[TASK on r²SCAN geometries] α-Ga2O3 (R-3c) with Ce/(Ce+Ga) = 6.25% (2.6×10²¹ cm⁻³), neutral dopants in a periodic supercell, undoped r2SCAN lattice parameters, without SOC (remark: not checked against measurements; dopant states pin the Fermi level, so the carrier count is an estimate): Fermi level above the conduction band edge (undoped host with as many electrons in rigid bands) = 0.273 eV, density of states at the Fermi level (undoped host with as many electrons in rigid bands) = 6e+20 per eV per cm³
[LAK on r²SCAN geometries] amorphous indium gallium zinc oxide with an atomic ratio of In:Ga:Zn = 2:1:1, O atom (bonded to 3 In and 1 Ga; to 3 In, 1 Ga and 1 Zn without the defect; 3.53 Å from the defect) at an O vacancy holding two H (charge +2; as one H on metal and a hydroxyl; the missing O was bonded to 1 In, 2 Ga and 1 Zn; nearest metals Ga at 1.7 Å, Zn at 2.0 Å, In at 2.2 Å, Ga at 2.9 Å and In at 3.8 Å) (remark: such values missed their lab check; a learned potential made the glass): quadrupole coupling C_Q of ¹⁷O = 2.07 MHz
[LAK on r²SCAN geometries] amorphous gallium zinc oxide with an atomic Ga:Zn ratio of 5:1, metal atom (of those within 4 Å) whose 1s level changes most at an O vacancy (charge +2) (remark: such values missed their lab check; a learned potential made the glass; some sites include a lasting rearrangement of the glass): size of the quadrupole coupling C_Q of ⁷¹Ga (mean over 28 sites where that is Ga) = 26.6 MHz, size of the quadrupole coupling C_Q of ⁷¹Ga (lowest of 28 sites where that is Ga) = 10.1 MHz, size of the quadrupole coupling C_Q of ⁷¹Ga (highest of 28 sites where that is Ga) = 59.4 MHz, scatter (1σ) of the size of the quadrupole coupling C_Q of ⁷¹Ga (over 28 sites where that is Ga) = 12.4 MHz, size of the quadrupole coupling C_Q of ⁷¹Ga (mean over the 22 sites where it's bonded to 4 O) = 26.4 MHz, size of the quadrupole coupling C_Q of ⁷¹Ga (mean over the 5 sites where it's bonded to 5 O) = 20.9 MHz
[HSE06] an O vacancy with added 2 F near the interface of amorphous HfO2 on amorphous SiO2, 2.0 Å into the amorphous HfO2 from interface 1 (remark: one site in one model; a metastable level; the glass itself may hold the carrier; this method missed its lab check): transition level above valence band of amorphous HfO2 (+1/0) = 0.61 eV
[ωB97M-V/SMD//B3LYP-D4] aqueous Si-N scission with the H3PO4/H3O⁺ pair as the etchant (Si(CH3)3-NHSiH3 cluster for SiCN), 3 additional explicit water molecules, 1 M preassociated etchant, direct pathway without adduct formation (remark: this method missed its lab check): electronic energy of the reactant complex relative to the separated reactants = -79.4 kJ/mol, electronic energy of the transition state relative to the separated reactants (Si-O forms, Si-N breaks and H transfer) = -50.9 kJ/mol, electronic energy of the product complex relative to the separated reactants = -128.5 kJ/mol
[RPBE] hexagonal moly disilicide (P6_222), C40 phase, under uniaxial tensile stress along [0001] (remark: the same calculation in r2SCAN missed its lab check; treated as a metal, though r2SCAN gives it a small gap; in r2SCAN an instability sets in before the peak): ideal tensile strength (first peak of the true stress) = 33.4 GPa
[r²SCAN+rVV10] hydroxylated α-cristobalite SiO2(101) (single silanols, 4.9 OH/nm²), band of the C-N stretch of N bonded to C and Mo (mixed with the rock of CH3 bonded to C; skeletal bend at C bonded to three C and N; the lower in wavenumber of 2 such; one mode per cell) at the reacting site after the step O-H* + Mo(NtBu)2(NMe2)2 → O-Mo(NtBu)2(NMe2)* + HNMe2, simulation cell of 1.6 nm² (remark: the product may have lower forms): mean length of the stretching bonds = 1.452 Å, Cartesian force constant between the bond's two atoms (along the bond) = 14.4 eV/Å², share of the named motion in the band = 31 %
[RPBE] diffusion of the pair of substitutional O and a vacancy on N sites along the Σ5 (210)[001] symmetric tilt grain boundary in rock-salt TiN (remark: not checked against measurements): migration barrier (along [001]) = 2.33 eV, migration barrier (along [1-20]) = 2.88 eV, migration barrier in the easiest direction minus the bulk's = -0.68 eV, migration barrier in the easiest direction minus the bulk's, plus the segregation energy = -0.98 eV